Simulation summary

amorphous SiO2 with 4.1 OH groups/nm², C atom (in C4H11O2Si; bonded to 3 H and O) of the adsorbed product of the step O-Si(nPr)(OMe)2* + H2O → O-Si(nPr)(OH)(OMe)* + MeOH (earlier: Si(nPr)(OMe)3 binds at O-H and loses OMe as MeOH), coverage = 0.69/nm2 by HSE06 ΔSCF on r2SCAN+rVV10 geometries (remark: not checked against measurements; one small patch, and a learned potential made the glass; the surface is metastable, as it has a lower form; the product may have lower forms) => core-level C 1s binding-energy shift (relative to C bonded to 3 H and O in gaseous Si(nPr)(OMe)3) -0.22 eV